Simulation summary

| compound | space group | system | method | remark | substitution energy [eV] |
|---|---|---|---|---|---|
| cesium hexachlororhenate(IV) | Fm-3m | W incorporated on the Re sublattice, 1-in-4 replacement | PET-OMat-S (machine-learned potential) | - | -0.70 |
| CoRh | P-6m2 | Fe incorporated on the Co sublattice, 1-in-18 replacement | PET-OMat-S (machine-learned potential) | - | -0.09 |
| W | Im-3m | Zn substituting for W, 1 in 32 | SevenNet-l3i5 (machine-learned potential) | - | 1.11 |
| Mg2GeSiN4 | Pc | O substituting for N (site 1 of 4), 1 in 16 | PBE+D3 | doubtful: it includes the strain energy of another functional's geometry | -0.61 |
| Al3As5Ga3Sb | P3m1 | P incorporated on the As sublattice (site 3 of 5), 1-in-15 replacement | GGA-PBEsol | doubtful: it includes the strain energy of another functional's geometry | -0.11 |
| HfTiN | Cmmm | C substituting for N (next to 4 Hf and 2 Ti), 1 in 8 | GGA-PBE | - | 1.76 |
| L12 Pd3Sc | - | Al incorporated on the Pd sublattice, 1-in-24 replacement | SevenNet-0 (machine-learned potential) | - | -0.52 |
| ordered Ge1.5Si1.5N4 | Cc | S incorporated on the N sublattice (site 4 of 8), 1-in-16 replacement | PET-OMat-S+D3(BJ) (machine-learned potential) | - | 3.01 |
| C2HfNb | Pmmm | Zr incorporated on the Hf sublattice, +0.8% equibiaxial strain in (100) ∥ cubic {110}, replacing 1 in every 8 | r²SCAN | doubtful: it includes the strain energy of another functional's geometry | 0.24 |
| BiGa4Sb3 | P-4m2 | S incorporated on the Sb sublattice (site 2 of 2), 1-in-12 replacement | RPBE | doubtful: it includes the strain energy of another functional's geometry | -0.04 |
| Al6TaTi | Cmmm | Mo incorporated on the Ta sublattice, 1-in-4 replacement | GGA-PBE | - | -0.02 |
| AuLi3 | Fm-3m | Ag substituting for Au, 1 in 8 | GGA-PBE | - | 1.01 |